Simulation summary

The S-vacancy pair (S_O–Vac_O) in β-Ga2O3 (space group C2/m, #12) (charge +1, spin 1/2, on the O site with 3 Ga at a mean 1.91 Å and the O site with 3 Ga at a mean 1.91 Å, about C1 symmetry, nucleus: Ga with 5 O at 1.90 to 2.02 Å, 3.54 Å from the atom with the most spin) was studied in HSE06 (remark: this charge is never the stable one; the isotropic part lacks core polarization), where its smallest-magnitude principal value of the ⁶⁹Ga hyperfine tensor equals 95.1 MHz, its ⁶⁹Ga principal hyperfine coupling constant (second largest in magnitude) equals 95.3 MHz and its largest-magnitude principal value of the ⁶⁹Ga hyperfine tensor equals 115 MHz. gaseous RhCl5 was studied in PW6B95-D3(BJ)//ωB97X-D3(BJ) (remark: the singlet is spin-contaminated, so the true gap may be twice this), where its S–T gap (E_singlet − E_triplet) equals 5.1 kJ/mol. Within HSE06 on r²SCAN geometries, Te-doped Si3Ge (P-4m2, 3.12% of Ge sites substituted, 3.8×10²⁰ cm⁻³) (non-SOC calculation, ordered alloy host at its undoped r2SCAN lattice constants, periodic neutral impurity array) (remark: this method missed its lab check) is found to have a Drude effective mass in the c direction of the dopant-free host with the same number of electrons in rigid bands of 0.414 m0 and an optical effective mass perpendicular to the c axis (undoped host, rigid bands, same electron concentration) of 0.443 m0. Within optB88-vdW//rev-vdW-DF2, the reaction PtCl2(CO)2* → PtCl(CO)2* + Cl* on Si-terminated PtSi(011) (axes b < a < c) precovered with 17.7 Pt per nm² (A = 1.58 nm²) (remark: the same calculation in rev-vdW-DF2 missed its lab check on clean surfaces' barriers; the surface itself rearranges) is found to have an apparent activation barrier, referenced to the gas-phase reactant of -2.55 eV. Ga on Al's site next to Mg on Al's site in wurtzite AlN (space group P63mc) (charge 0, spin 1/2, about Cs symmetry, nucleus: Mg with 4 N at 1.99 to 2.24 Å, part of the defect, 2.24 Å from the atom with the most spin) was studied in DD-PBE0 on HSE06 geometries, where its ²⁵Mg quadrupolar coupling constant CQ equals 22.3 MHz and its spin-up minus spin-down electron count in the atom's Voronoi cell equals 0.022 electrons. Mn occupying the Ru sublattice at the Σ9 (221)[1-10] symmetric tilt boundary of CsCl-structured RuAl (solute coverage 3.75 atoms/nm²) was studied in r²SCAN + Landauer transport (remark: this method missed its lab check on pure metals' clean boundaries; what a magnetic solute adds depends strongly on the functional; may not be converged), where its AR_↑ equals 2.61 fΩ m² and its RA of the spin-down channel alone equals 2.80 fΩ m². An O atom (bonded to 1 In, 1 Ga and 1 Zn; 3.73 Å from the defect) at interstitial H (charge -1; as H on metal; nearest metals In at 1.8 Å, In at 2.2 Å, Zn at 2.4 Å, Ga at 3.1 Å and Ga at 3.3 Å) in amorphous InGaZnO4 (a-InGaZnO4) was studied in r2SCAN (remark: such values missed their lab check; a learned potential made the glass; usually not the lowest form at this charge; includes a lasting rearrangement of the glass), where its oxygen-17 quadrupolar coupling C_Q equals -3.19 MHz and its quadrupolar asymmetry parameter ηQ equals 0.53. Within r²SCAN+rVV10, the reaction O-H* + SnBr4 → O-SnBr3* + HBr (first ligand exchange) on hydroxylated bixbyite In2O3(111) (3.4 bridging OH nm⁻²) (surface supercell of 1.78 nm²) is found to have a new Sn-O bond length in the product of 1.94 Å. Within ωB97M-V//r²SCAN+rVV10, CF2 on GaAs(100)-(2×2) terminated by As-S dimers (molecular adsorbate, areal density 0.78 nm⁻²) (remark: not checked against measurements; at best metastable, as a reacted form is lower in r2SCAN+rVV10; a bond of the surface opens) is found to have an energy of adsorption, negative when adsorption is favorable of -1.47 eV. A Fe substitutional on Ta in B-Ta2O5 (space group C2/c, #15) was studied in r²SCAN with HSE06 band edges (remark: less sure for a partly filled d or f shell; the host's gap is unsure; this method missed its lab check), where its (0/+) CTL above the VBM equals 0.91 eV, its (0/+) CTL below the CBM equals 3.83 eV, its (3−/2−) CTL above the VBM equals 3.83 eV and its (3−/2−) CTL below the CBM equals 0.91 eV. the [Ce(C2H7O7P2)(H2O)7]3+ cation in aqueous media (tricapped trigonal prismatic, singlet, ligand bound by 2 phosphoryl O, protonated at alcohol O and phosphoryl O ×3; ligand, in any protonation state: 1-hydroxyethane-1,1-diphosphonate) was studied in ωB97M-V/SMD//B3LYP-D4 with no outer waters, where its E_HOMO equals -10.740 eV, its E(LUMO) (may correspond to a diffuse state) equals -3.115 eV, its solvation energy from a continuum solvent model equals -1765.3 kJ/mol and its dipole moment about the center of mass equals 26.04 D. An H atom (neighbours In at 2.01 Å (which has 5 O), In at 2.25 Å (4 O), In at 2.28 Å (4 O); nearest O at 2.65 and 2.74 Å) at an O vacancy holding one H (charge 0; as H on metal; the missing O was bonded to 3 In and 1 Zn; nearest metals In at 2.0 Å, In at 2.1 Å, In at 2.4 Å, Zn at 2.5 Å and Zn at 3.5 Å) in a-InGaZnO (In:Ga:Zn = 2:1:1) was studied in LAK on r²SCAN geometries (remark: a learned potential made the glass; it may ionize in a larger cell; this form is never the stable one in HSE06), where its integrated s spin density within the atom's PAW sphere equals 0.039 electrons. Within LAK on r²SCAN geometries, an In atom (bonded to 6 O; 3.98 Å from the defect) at an O vacancy (charge 0; the missing O was bonded to 1 In and 2 Ga; nearest metals In at 1.4 Å, Ga at 1.8 Å, Ga at 2.3 Å, In at 3.5 Å and In at 3.5 Å) in a-InGaZnO (In:Ga:Zn = 3:1:1) (remark: such values missed their lab check, which had only other elements; a learned potential made the glass; it may ionize in a larger cell) is found to have an indium-115 quadrupolar coupling C_Q of -167 MHz. Within DD-PBE0 on HSE06 geometries, Al on Ga's site next to B on Ga's site in wurtzite GaN (space group P63mc) (charge +1, spin 1/2, about Cs symmetry, nucleus: Ga with 4 N at 1.93 to 2.05 Å, 5.21 Å from the atom with the most spin) is found to have a ⁶⁹Ga quadrupolar coupling constant CQ of 24.6 MHz and a spin-up minus spin-down electron count in the atom's Voronoi cell of 0.001 electrons. Within ωB97M-V/SMD//B3LYP-D4, the fourth transition state in the aqueous cleavage of the Zr-O bond of Zr(OH)2F-OZr(OH)3 (a cluster model of ZrO2) by H2O2 (keeping its O-O bond) (3 further explicit waters, etchant at 1 mol/L, a path on which the metal first binds the new group; at this point: 2 H transfers) is found to have a WBI of the Zr–O bond to the leaving group of 0.66, an intrinsic atomic orbital partial charge on the central zirconium atom of 1.81 e and an IAO partial charge of the leaving oxygen atom of -0.84 e. A Zn atom (bonded to 4 O; 3.92 Å from the defect) at an O vacancy (charge +2; the missing O was bonded to 4 Zn; nearest metals Zn at 1.9 Å, Zn at 2.0 Å, Zn at 2.3 Å, Zn at 2.4 Å and Ga at 2.9 Å) in amorphous Ga-Zn-O with Ga:Zn = 1:5 was studied in LAK on r²SCAN geometries (remark: such values missed their lab check; a learned potential made the glass; the sign means little, as η is near 1), where its QCC C_Q for Zn-67 equals -13.7 MHz. Within HSE06+D3(BJ)//r²SCAN+rVV10, Ru_2 cluster on 1L-MoTe2 (minimum-energy configuration found, non-reacted with the surface) (remark: the same calculation in r2SCAN+rVV10 missed its lab check; an atom lies within the surface; includes the cost of raising sunken adatoms to the surface; rests on an intact structure that is metastable against reacting with the surface; the program warned about an electronic state; the flat form isn't level) is found to have an Eb/n relative to isolated adatoms (positive = attractive) of -1.24 eV and an E_detach (one atom to an isolated adatom) of -2.48 eV. Within r²SCAN+rVV10, Zr single atom on defective free-standing 1H-WS2 monolayer with a seven-atom vacancy (1 W + its 6 S neighbours) (where the adatom comes to rest) (remark: this method missed its lab check) is found to have a magnitude of z relative to the sheet midplane of 0.82 Å. Within r²SCAN+rVV10//rev-vdW-DF2, splitting of chemisorbed CH3CHCHC into adsorbed CH2CHCHC and a hydrogen adatom on Al-terminated Ni2Al3(10-11) (remark: not checked against measurements) is found to have a ΔE_rxn (species adsorbed separately) of -0.34 eV. Within r2SCAN, an O atom (of a hydroxyl; neighbours In at 2.26 Å (which has 6 O), In at 2.28 Å (7 O), In at 2.39 Å (6 O), In at 2.54 Å (6 O); H at 0.981 Å; 0.98 Å from the defect) at interstitial H (charge +1; as a hydroxyl; nearest metals In at 2.6 Å, In at 2.7 Å, In at 2.7 Å, Ga at 2.8 Å and In at 3.0 Å) in a-InGaZnO (In:Ga:Zn = 3:2:1) (remark: such values missed their lab check; a learned potential made the glass) is found to have an oxygen-17 quadrupolar coupling C_Q of -5.83 MHz and a quadrupolar asymmetry parameter ηQ of 0.38. Within r²SCAN+rVV10, the band of the O-H stretch of weakly hydrogen-bonded OH bonded to Si (the lower in wavenumber of 2 such; 3 modes per cell) at the reacting site before the step O-SiMe3* + AlCl3 → O-AlCl2* + SiMe3Cl (earlier: SiMe3(NMe2) binds at O-H and loses NMe2 as HNMe2) on Q³ α-cristobalite SiO2(101) surface (4.9 SiOH nm⁻²) (simulation cell of 1.6 nm²) is found to have an average length of the stretching bonds of 0.968 Å, a Cartesian interatomic force constant along the bond of 47.0 eV/Å² and a H···O hydrogen-bond length of 2.31 Å. Within HSE06 on r²SCAN+rVV10 geometries, Mg,Nb co-doped antipolar orthorhombic Pbca ZrO2 with 6.25% Mg and 12.5% Nb on the cation sites (zero stress, one Zr26Nb4Mg2O64 special quasirandom structure (SQS)) (remark: not checked against measurements) is found to have a HOMO energy relative to the polar Pca2_1 phase, anion-aligned of 0.08 eV and a ΔE_CBM vs polar Pca21 phase (anion alignment) of -0.14 eV. the decomposition of surface-bound CH3C(CH2)CH3 to surface-bound CH3C(CH)CH3 and hydrogen adatom on Ni(111) was studied in harmonic transition-state theory on r²SCAN+rVV10//rev-vdW-DF2 (remark: the same calculation in rev-vdW-DF2 missed its lab check on barriers), where its log10 of the forward rate constant in s⁻¹ at 200 °C equals 8.0, its log10 of the forward rate constant in s⁻¹ at 300 °C equals 8.9, its log10 of the forward rate constant in s⁻¹ at 400 °C equals 9.6, its log₁₀(k_−1/s⁻¹), reverse step, per site with θ = 1 for each reacting adsorbate, T = 300 °C equals 8.1 and its log10 of the reaction probability per gas-surface collision at 300 °C equals 0.0. A Zn atom (bonded to 3 O; to 4 O without the defect; 1.70 Å from the defect) at an O vacancy (charge 0; the missing O was bonded to 4 Zn; nearest metals Zn at 1.4 Å, Zn at 1.6 Å, Zn at 1.7 Å, Zn at 2.3 Å and Zn at 3.1 Å) in amorphous In-Zn-O with In:Zn = 1:2 was studied in LAK on r²SCAN geometries (remark: such values missed their lab check; a learned potential made the glass), where its QCC C_Q for Zn-67 equals 36.8 MHz. Mg on the Ga site near the a-SiO2/a-InGaZnO4 heterointerface (interface model 2) (distance from interface 1 into the amorphous InGaZnO4: 3.9 Å) was studied in HISS (remark: one site in one model; a metastable level in HSE06; involves a charge at which the stack's own anions bond to each other; the same calculation in HSE06 missed its lab check), where its (+1/0) charge transition level above the VBM of amorphous InGaZnO4 equals 2.22 eV. An O atom (bonded to 2 Ga and 1 Zn; 2.77 Å from the defect) at interstitial H (charge -1; as a hydroxyl; nearest metals Zn at 2.4 Å, Zn at 2.4 Å, Ga at 2.6 Å, In at 2.7 Å and Ga at 3.0 Å) in a-InGaZnO (In:Ga:Zn = 1:3:6) was studied in r2SCAN (remark: not checked against measurements; a learned potential made the glass; metals trap two of the electrons, and in HSE06 such forms are almost never as stable as charge +1; includes a lasting rearrangement of the glass; without the cell's charged background, about 0.2 eV higher per unit of positive charge; with the core hole its sign may differ), where its initial-state O 1s core-level binding energy shift relative to the O average in the defect-free film equals 0.11 eV and its initial-state ΔBE(O 1s) vs. the same atom without the defect equals -0.30 eV. Within rev-vdW-DF2, the conversion of surface-bound CH3CH2I to surface-bound C2H5 and one I adatom on Rh(111) with acac preadsorbed at an areal density of 1.9 nm⁻² (1.57 nm² cell, acac: acetylacetonate) is found to have a carbon-iodine distance in the activated complex (bond being broken) of 2.71 Å, a modulus of the imaginary harmonic frequency of the transition structure on a rigid slab of 278 cm-1, a net adsorbate charge at the transition state from Bader analysis of 0.09 e and an E_ZPE(TS) − E_ZPE(IS) of -0.08 eV. Within r2SCAN, an O atom (bonded to 3 In; 3.20 Å from the defect) at an O vacancy (charge +2; the missing O was bonded to 2 In and 1 Ga; nearest metals In at 2.3 Å, In at 2.3 Å, Ga at 3.2 Å, Ga at 3.3 Å and Ga at 3.3 Å) in a-InGaZnO (In:Ga:Zn = 1:1:2) (remark: not checked against measurements; a learned potential made the glass; includes a lasting rearrangement of the glass; without the cell's charged background, about 0.2 eV higher per unit of positive charge; with the core hole its sign may differ) is found to have an initial-state O 1s core-level binding energy shift relative to the O average in the defect-free film of -0.03 eV and an initial-state ΔBE(O 1s) vs. the same atom without the defect of 0.09 eV. gaseous NiCl2(C2H4) (name: dichloro(ethylene)nickel) was studied in binary-encounter-Bethe (BEB) theory on G0W0 levels//ωB97X-D3(BJ) (remark: not checked against measurements), where its electron-impact TICS at 12 eV equals 0.344 Å², its electron-impact TICS at 15 eV equals 2.09 Å², its electron-impact TICS at 20 eV equals 5.23 Å², its electron-impact TICS at 30 eV equals 9.80 Å², its electron-impact TICS at 50 eV equals 13.8 Å² and its electron-impact TICS at 70 eV equals 14.8 Å². the gas-phase silylation Sn(CH3)4 + Si2H6 → Sn(SiH3)(CH3)3 + SiH3CH3 was studied in ωB97X-D3(BJ), where its S(TS) − S(separated reactants) at 298 K and 1 bar on the singlet spin surface equals -181.9 J/(mol K) and its ZPE correction to the singlet barrier height measured from the isolated reactants equals 9.8 kJ/mol. Within rev-vdW-DF2, Al(dmap)(CH3)2 adsorbed on Al-terminated θ-CuAl2(001) precovered with 3.3 dmap per nm² (1.83 nm² cell, dmap: 1-dimethylamino-2-propoxide) (remark: this method missed its lab check on clean surfaces; it binds differently on the clean surface) is found to have a change in adsorption energy relative to the clean surface (positive = weaker binding) of 1.08 eV. O absorbed interstitially beneath the Ni-terminated (100) surface of δ-phase Ni2Si (axes b < a < c, 1.9 O atoms/nm², most stable site up to 2.15 Å deep) was studied in BEEF-vdW on rescaled rev-vdW-DF2 geometries (remark: the same calculation in rev-vdW-DF2 missed its lab check on pure metals; a whole plane shifted sideways, so it may depend on the slab's size), where its energy with respect to surface-adsorbed O equals 2.43 eV.